Calculated properties

| compound | case | method | remark | ΔE_rxn for the ligand-uptake step [eV] |
|---|---|---|---|---|
| (01-12) face of α-AlF3 after addition of one AlF3 formula unit | reaction Al* + THF(g) → Al(THF)* at the added Al atom (originally bonded to 5 F), simulation cell with a 1.92 nm² cross-section parallel to the surface | r²SCAN+rVV10 | not checked against measurements; a state may be metastable | -1.16 |
| fluorinated α-Al2O3(0001), with 10.2 F per nm² | reaction Al(acnac)* + F* + Hacnac(g) → Al(acnac)2* + HF(g) (acnac = 4-iminopent-2-en-2-olate) at a top Al atom (originally bonded to 3 F and 3 O), in a rebuilt form of the surface, 1.37 nm² cell | HSE06-D3(BJ)//r²SCAN+rVV10 | not checked against measurements; the surface has many rebuilt forms, and lower ones may exist | -0.59 |
| adsorbate-free β-Ga2O3(010) | reaction Ga* + Htfac(g) → Ga(tfac)* + H* (on O) (tfac = trifluoroacetylacetonate) at a top Ga atom (originally bonded to 3 O), simulation cell with a 1.37 nm² cross-section parallel to the surface | HSE06-D3(BJ)//r²SCAN+rVV10 | not checked against measurements; a state may be metastable; the surface is metastable, as it has a lower form | -3.57 |
| fluorinated m-HfO2(-111) with 18.3 F/nm² | reaction Hf(OCH3)3* + F* + CH3OH(g) → Hf(OCH3)4* + HF(g) at a top Hf atom (originally bonded to 6 F; already out on the surface, 6.3 Å from its lattice site), on a reconstructed surface, cell area 1.31 nm² | r²SCAN+rVV10 | not checked against measurements; includes a rearrangement of the surface; the surface has many rebuilt forms, and lower ones may exist; the surface is metastable, as it has a lower form | 0.22 |
| bare bixbyite-type Y2O3(111) | reaction YCl3* + TMEDA(g) → YCl3(TMEDA)* (TMEDA = tetramethylethylenediamine) at a top Y atom (originally bonded to 5 O), simulation cell with a 1.94 nm² cross-section parallel to the surface | rev-vdW-DF2//r²SCAN+rVV10 | not checked against measurements; a state may be metastable | -0.69 |
| fivefold site of GaF3(01-12) | reaction Ga(NH2)* + F* + NH3(g) → Ga(NH2)2* + HF(g) at a top Ga atom (originally bonded to 5 F), simulation cell with a 2.01 nm² cross-section parallel to the surface | RPBE//r²SCAN+rVV10 | not checked against measurements; a state may be metastable | 0.30 |
| MgF2(110) | reaction Mg(CH3COO)* + F* + CH3COOH(g) → Mg(CH3COO)2* + HF(g) at a top Mg atom (originally bonded to 5 F), 1.58 nm² cell | ωB97M-V//r²SCAN+rVV10 | not checked against measurements; a state may be metastable | 0.04 |
| chlorinated monoclinic HfO2(-111), with 9.2 Cl per nm² | reaction Hf(OiPr)3* + Cl* + iPrOH(g) → Hf(OiPr)4* + HCl(g) at a top Hf atom (originally bonded to 4 O and 3 Cl), 1.31 nm² cell | HSE06-D3(BJ)//r²SCAN+rVV10 | not checked against measurements; a state may be metastable; includes the strain of a crowded layer; may include a rearrangement of the surface | 0.80 |
| fivefold site of ScF3(100) | reaction Sc(OiPr)2* + F* + iPrOH(g) → Sc(OiPr)3* + HF(g) at a top Sc atom (originally bonded to 5 F), simulation cell with a 1.62 nm² cross-section parallel to the surface | HSE06-D3(BJ)//r²SCAN+rVV10 | not checked against measurements; a state may be metastable; includes a rearrangement of the surface | 0.88 |
| bare (01-12) surface of α-Fe2O3 | reaction Fe(HCOO)2* + HCOOH(g) → Fe(HCOO)3* + H* (on O) at a top Fe atom (originally bonded to 5 O), simulation cell with a 1.35 nm² cross-section parallel to the surface | r²SCAN+rVV10 | not checked against measurements; a state may be metastable; the last uptake includes an O atom's return to its site | -1.48 |
| CoCl2(10-14) | reaction Co(OH)* + Cl* + H2O(g) → Co(OH)2* + HCl(g) at a top Co atom (originally bonded to 5 Cl), 1.49 nm² cell | r²SCAN+rVV10 | not checked against measurements; a structure isn't fully relaxed | 0.49 |
| CuCl2(001) facet | reaction Cu(OH)* + Cl* + H2O(g) → Cu(OH)2* + HCl(g) at a top Cu atom (originally bonded to 4 Cl), simulation cell with a 1.67 nm² cross-section parallel to the surface | r²SCAN+rVV10 | not checked against measurements; a lower magnetic state may exist | 0.47 |